Simulation summary

When strontium triarsenide (SrAs3) (C2/m, monoclinic) is calculated with r²SCAN+rVV10, the average phonon frequency of the Sr atoms is 108 cm-1 and the average phonon frequency of the As atoms is 155 cm-1.
When RhGaCoO4 (P4122, tetragonal) (T/K = 600) is calculated with r²SCAN+U, the intragrain lattice thermal conductivity along a for a grain size of 100 nm is 7.3 W/(m·K), the lattice thermal conductivity along the b axis within a single 100 nm grain is 7.3 W/(m·K) and the c-axis lattice thermal conductivity of a single 100 nm grain is 7.6 W/(m·K).
We ran r²SCAN on RhPrGe3 (I4mm, tetragonal) and found that its unscreened plasma frequency is 4.1 eV, its r.m.s. band velocity at the Fermi level is 0.64 ×10⁶ m/s, its spin-summed Fermi-level DOS is 0.32 per eV per atom, its electron–phonon mass-enhancement parameter λ is 0.43, its transport e-ph coupling strength (λ_tr) is 0.42 and its λ_tr-weighted median phonon energy is 13 meV.
When AgTi2 (I4/mmm, tetragonal) is calculated with r²SCAN, the electron–phonon mass-enhancement parameter λ is 0.30, the share of the total EPC constant due to the three lowest-frequency phonon branches is 43 %, the T_c is 0.00 K, the anisotropic superconducting transition temperature is 0.00 K, the electronic specific heat coefficient γ including electron-phonon enhancement is 4.8 mJ/(K² mol of formula units) and the spin-summed Fermi-level DOS is 0.52 per eV per atom.